Simulation summary

crystal, case, theory, remark, result
"wz-GaN:Ca,Si with 16.7% Ca and 16.7% Si as percentages of all cation sites", "(0001) film, biaxial strain ε = +2%, one Ga32Ca8Si8N48 quasirandom cell, lowest-lying unconstrained +P to −P path found, 48 f.u.", HSE06 on r²SCAN+rVV10 geometries, -, theoretical bandgap energy (at the transition state) 2.49 eV
La-doped polar orthorhombic HfO2 (Pca2₁) with La on 6.25% of cation sites and charge-compensating vacancies on 1.56% of O sites, "+2% biaxially strained (001) film, disorder represented by a single Hf30La2O63 SQS, concerted polarization flip along the tetragonal pathway", HSE06 on r²SCAN+rVV10 geometries, "the tetragonal structure is no minimum here, so the path may pass by others", theoretical bandgap energy (at the transition state) 5.33 eV
"sphalerite-type ZnO with Na and Ga occupying 8.33% and 8.33% of the cation sublattice, respectively", "zero stress, one Zn40Na4Ga4O48 special quasirandom structure (SQS)", HSE06 on r²SCAN+rVV10 geometries, this method missed its lab check, theoretical bandgap energy (counting any defect levels) 2.18 eV
bilayer of GaSe-type Ga2SSe (Se-Ga-Ga-S from the bottom) on PtSe2 in AbC BaaB stacking, "site letters run upward, cations lowercase and anions uppercase, layers constrained to equal in-plane lattice constants", r²SCAN+rVV10, not checked against measurements, theoretical bandgap energy 1.39 eV
"sphalerite-type Al0.67Sc0.33N with Mg and Hf occupying 4.17% and 4.17% of the cation sublattice, respectively", "zero stress, one Al28Sc16Hf2Mg2N48 special quasirandom structure (SQS)", HSE06 on r²SCAN+rVV10 geometries, this method missed its lab check, theoretical bandgap energy (counting any defect levels) 3.64 eV
zinc blende AlN with Sb on 8.33% of the cation sites, "stress-free, one quasi-random Al44Sb4N48 cell", HSE06 on r²SCAN+rVV10 geometries, this method missed its lab check, theoretical bandgap energy (counting any defect levels) 1.24 eV
wurtzite ZnO doped with 8.33% Ca on the cation sites, "(0001) epitaxial film, biaxial strain of +3%, alloy modelled by one Zn44Ca4O48 SQS, spatially uniform P reversal passing through hexagonal BN-like layers", HSE06 on r²SCAN+rVV10 geometries, -, theoretical bandgap energy (at the transition state) 3.09 eV
a parallel bilayer of GeI2 in AbC BcA stacking, "sites lettered from the bottom, anions in capitals", HSE06 on r²SCAN+rVV10 geometries, not checked against measurements, theoretical bandgap energy 2.70 eV
Pca2₁ HfO2 with 6.25% Ce on the cation sites, "uniform cation-plane-crossing switching path through Pbcm (oxygen crosses), (001) film, ε_biax = +1%, one quasirandom Hf30Ce2O64 cell", HSE06 on r²SCAN+rVV10 geometries, -, theoretical bandgap energy (at the transition state) 3.85 eV
"layered hexagonal AlN alloyed with Mg and Mo (37.5% and 12.5% of the cation sublattice, respectively), flat layers imposed", "zero stress, one Al24Mg18Mo6N48 special quasirandom structure (SQS)", HSE06 on r²SCAN+rVV10 geometries, "this method missed its lab check; a structure wasn't relaxed in its final electronic state; a structure has almost no gap, so the k-mesh may be too coarse", theoretical bandgap energy (counting any defect levels) 0.56 eV
cubic (zinc blende) AlN with 2.08% cation substitution by Si and 2.08% anion substitution by C, "zero stress, one Al47SiCN47 special quasirandom structure (SQS)", HSE06 on r²SCAN+rVV10 geometries, this method missed its lab check, theoretical bandgap energy (counting any defect levels) 3.76 eV
a 5-layer stack of H-MoTe2 in AbA BcB CaC BcB AbA stacking, "sites lettered from the bottom, anions in capitals", optB86b-vdW, not checked against measurements, theoretical bandgap energy 0.83 eV
"wz-AlN:In,Gd with 8.33% In and 8.33% Gd as percentages of all cation sites", "zero stress, one Al40In4Gd4N48 special quasirandom structure (SQS)", r²SCAN+rVV10, the same calculation in HSE06 missed its lab check; 4f levels left out, theoretical bandgap energy (counting any defect levels) 3.38 eV
La-doped tetragonal (P42/nmc) Hf0.25Zr0.75O2 with La on 12.5% of cation sites and compensating vacancies on 3.12% of O sites, "zero stress, one Zr21Hf7La4O62 special quasirandom structure (SQS)", HSE06 on r²SCAN+rVV10 geometries, "not checked against measurements; the tetragonal cell is distorted, and is tetragonal only on average", theoretical bandgap energy (counting any defect levels) 5.44 eV
HfO2 in the orthorhombic Pbcn structure with 6.25% Ba and 6.25% Mo substitution on the cation sublattice, "zero stress, one Hf28Ba2Mo2O64 special quasirandom structure (SQS)", HSE06 on r²SCAN+rVV10 geometries, not checked against measurements, theoretical bandgap energy (counting any defect levels) 3.43 eV
wurtzite AlN doped with 33.3% Y on the cation sites, "(0001) film, biaxial strain ε = +2%, one Al32Y16N48 quasirandom cell, lowest-lying unconstrained +P to −P path found, 48 f.u.", HSE06 on r²SCAN+rVV10 geometries, -, theoretical bandgap energy (at the transition state) 3.47 eV
"wz-GaN:Mg,Hf with 8.33% Mg and 8.33% Hf as percentages of all cation sites", "(0001) epitaxial film, biaxial strain of +2%, alloy modelled by one Ga40Mg4Hf4N48 SQS, spatially uniform P reversal passing through hexagonal BN-like layers", HSE06 on r²SCAN+rVV10 geometries, -, theoretical bandgap energy (at the transition state) 2.68 eV
ZnS in the NaCl (B1) structure containing 50% magnesium on the metal sites, "zero stress, one Zn24Mg24S48 special quasirandom structure (SQS)", DFT-r2SCAN, the same calculation in HSE06 missed its lab check, theoretical bandgap energy (counting any defect levels) 1.25 eV
an antiparallel bilayer of MgCl2 on ZrS2 in AbC AcB stacking, "sites lettered from the bottom, anions in capitals, strained to a common lattice", r²SCAN+rVV10, not checked against measurements, theoretical bandgap energy 1.46 eV
"sphalerite-type Al0.75Sc0.25N with Mg and Zr occupying 4.17% and 4.17% of the cation sublattice, respectively", "zero stress, one Al32Sc12Zr2Mg2N48 special quasirandom structure (SQS)", HSE06 on r²SCAN+rVV10 geometries, this method missed its lab check, theoretical bandgap energy (counting any defect levels) 3.67 eV
a bilayer of BiTeCl (Cl-Bi-Te from the bottom) on BiTeCl (Te-Bi-Cl from the bottom) in AbC BcA stacking, "sites lettered from the bottom, anions in capitals", HSE06 on r²SCAN+rVV10 geometries, not checked against measurements, theoretical bandgap energy 2.36 eV
"wz-GaN:Zn,Si with 16.7% Zn and 16.7% Si as percentages of all cation sites", "(0001) epitaxial film, biaxial strain of +2%, alloy modelled by one Ga32Zn8Si8N48 SQS, spatially uniform P reversal passing through hexagonal BN-like layers", HSE06 on r²SCAN+rVV10 geometries, -, theoretical bandgap energy (at the transition state) 2.71 eV
"wz-AlN:Ca,Ti with 8.33% Ca and 8.33% Ti as percentages of all cation sites", "(0001) epitaxial film, biaxial strain of 0%, alloy modelled by one Al40Ca4Ti4N48 SQS, spatially uniform P reversal passing through hexagonal BN-like layers", HSE06 on r²SCAN+rVV10 geometries, -, theoretical bandgap energy (at the transition state) 2.15 eV
"coherent, periodic (110) multilayer of perovskite-phase SrTiO3 and SrHfO3", "2 then 2 cation planes per repeat, zero-stress cell, Pc (No. 7)", DD-PBE0 on r²SCAN+rVV10 geometries, not checked against measurements, theoretical bandgap energy 4.54 eV